According to DFT-PBEsol, the band of the antisymmetric Mo-Cl stretch of Cl bonded to Mo (one mode per cell) at the reacting site after the step O-MoCl4* + N2H4 → O-MoCl3(NHNH2)* + HCl (earlier: MoCl5 binds at O-H and loses Cl as HCl) on α-cristobalite SiO2(101) with 4.9 single silanols per nm² (1.6 nm² cell) (remark: such values missed their lab check in r2SCAN+rVV10; the product may have lower forms) has a vibrational frequency in the harmonic approximation of 431 cm-1.